Sn2AuZr (space group No. 123) by r2SCAN -> absolute value of eQV_zz/h at the gold nucleus 183 MHz, maximum gold nuclear quadrupole resonance (NQR) frequency 91.5 MHz
Au2IrY3 (space group No. 123) by r2SCAN -> absolute value of eQV_zz/h at the gold nucleus 5.18 MHz, maximum gold nuclear quadrupole resonance (NQR) frequency 2.59 MHz